1. hydroxylated (101) face of α-cristobalite SiO₂ with 4.9 OH nm⁻² present as single silanols, band of the O-H stretch of weakly hydrogen-bonded OH bonded to Si (the lower in wavenumber of 2 such; one mode per cell) at the reacting site before the step O-H* + SiH3(NiPr2) → O-SiH3* + HNiPr2, supercell cross-section 1.6 nm²: r2SCAN+rVV10 (remark: not checked against measurements) infrared intensity per cell for polarization perpendicular to the surface 18 km/mol
2. near-interface V_O for SiO₂ on polar 4H-SiC faces, model 3, 0.6 Å into the amorphous SiO2 from interface 1, the Si face, (0001), of 4H-SiC against SiO2, total charge 0, reaction: Si-Si + H2 → Si-H + H-Si: HSE06 (remark: one path at one site in one model; not checked against measurements) forward activation energy 2.66 eV, ETS − EFS 1.33 eV, energy of reaction (final minus initial state) 1.32 eV
3. surface-hydroxylated anatase TiO₂(001) (4.7 OH_t/nm²), O atom (bonded to Mo, and to Ti of the surface) of intact adsorbed MoO2Cl2, at a coverage of 0.78/nm²: PBEsol ΔSCF on r2SCAN+rVV10 geometries (remark: its lab check passed, but had no case like this; the real surface's full reconstruction is left out) O 1s BE (vs. E_vac of the adsorbate-free surface, one-point calibration to experiment) 536.86 eV, O 1s core-level shift with respect to the substrate line 1.18 eV
4. amorphous Ga₂O₃, Ga atom (with a share of the trapped electrons; neighbours O at 1.94, 1.97, 2.01 and 2.04 Å; nearest metal Ga at 2.52 Å; 1.43 Å from the defect) at an O vacancy (charge 0; the missing O was bonded to 3 Ga; nearest metals Ga at 1.4 Å, Ga at 1.7 Å, Ga at 2.3 Å, Ga at 3.3 Å and Ga at 3.4 Å): HSE06 ΔSCF on r2SCAN geometries (remark: not checked against measurements; a learned potential made the glass; includes a lasting rearrangement of the glass) Ga 2p core-level shift (CLS) from the mean Ga binding energy in the pristine film -0.86 eV
5. alpha-aluminum(III) oxide (R-3c), Ta replacing Al, overall spin moment 1 μB when the defect charge is +1, 2 μB when it is 0: HISS (remark: this method missed its lab check) (+1/0) thermodynamic transition level above the valence band edge 6.14 eV, (+1/0) thermodynamic transition level below the conduction band edge 3.31 eV
6. Si(110) surface with each topmost Si atom bonded to one H atom, etch step H2O2(g) → H2O (near the surface, with no covalent bond to it) + O (on the site's own Si and its neighbour H), with the surface's Si-H parted (the first reaction of H2O2 near the Si-Si back bond of (*Si)(*SiH)2SiH), supercell cross-section 1.25 nm²: RPBE//r2SCAN+rVV10 (remark: r2SCAN+rVV10 missed its lab check on barriers; another bond may react more easily) energy barrier from the adsorbed reactants to the transition state 0.84 eV, transition-state energy relative to the separated reactants 0.92 eV, Ea (reverse) 4.74 eV, overall Ea (max. rise from any state to a later state) 0.92 eV
7. tantalum disilicide (P6₂22), Cl trapped at a vacancy of Si, 5 Ta and 7 Si around the chlorine atom: PBEsol on rescaled r2SCAN geometries (remark: not checked against measurements) vacancy trapping energy of interstitial chlorine neglecting zero-point energy (positive when trapping is favorable) 5.86 eV, Cl–vacancy binding energy (relative to interstitial Cl, positive for attraction, with r2SCAN ZPE correction) 5.87 eV
8. amorphous In-Ga-Zn oxide (In:Ga:Zn = 5:1:3), metal with a share of the trapped electrons at interstitial H (charge -1; with two electrons trapped on metals): LAK on r2SCAN geometries (remark: such values missed their lab check; a learned potential made the glass; most sites may ionize in a larger cell; most sites include a lasting rearrangement of the glass; most sites are probably less stable than at charge +1) arithmetic mean of the unsigned ⁶⁷Zn quadrupole couplings C_Q (eQV_zz/h) at 7 such zinc sites 18.4 MHz, smallest absolute ⁶⁷Zn NQCC (C_Q) of 7 sites with Zn in that position 11.0 MHz, maximum magnitude of the ⁶⁷Zn quadrupolar coupling constant C_Q over 7 sites where that atom is Zn 23.4 MHz, 1σ spread in the magnitude of C_Q(⁶⁷Zn) across 7 Zn sites 5.3 MHz
9. bare ZnO(10-10) in the wurtzite structure, ordered monolayer of the phosphonic acid C12H24F3O3P (R-PO(OH)2 → RPO3H* + H*, R = 12,12,12-trifluorododecyl, H* on a surface anion), 2.39 × 10¹⁴ molecules/cm², 2 per cell: optB88-vdW on rev-vdW-DF2 geometries (remark: not checked against measurements; protons moved, so the layer isn't quite the equation's product) energy change per molecule on reaction of the gas with the uncoated surface (negative if energy is released) -4.60 eV
10. IrCl₃ adsorbed on Si-terminated IrSi(011) (axes b < a < c) with 7.6 Cl per nm² adsorbed beforehand, cell cross-section 1.57 nm^2: rev-vdW-DF2 (remark: a rough estimate, and no saddle; the path's top lies elsewhere) E_pen through the adlayer (relative to the gas phase) 1.56 eV
11. a-In–Ga–Zn–O with cation ratio In:Ga:Zn = 2:3:1, In atom (with a share of the trapped electrons; neighbours O at 2.08, 2.16, 2.16 and 2.51 Å; nearest metal Ga at 2.71 Å; 1.9 Å from the defect) at an O vacancy (charge 0; the missing O was bonded to 2 In and 2 Ga; nearest metals In at 1.9 Å, Ga at 1.9 Å, Ga at 2.4 Å, In at 2.4 Å and In at 3.6 Å): HSE06 ΔSCF on r2SCAN geometries (remark: not checked against measurements; a learned potential made the glass) In 3d core-level shift (CLS) from the mean In binding energy in the pristine film -0.71 eV
12. alpha-quartz germanium(IV) oxide, Ge vacancy paired with a H interstitial defect, charge -3, C1 symmetry, local vibrational mode: the 2nd highest of 3, a bend or wag of H across its bond to O: r2SCAN ¹⁶O → ¹⁸O isotope shift of the harmonic frequency for an O atom 1.05 Å from the defect H atom -1.9 cm⁻¹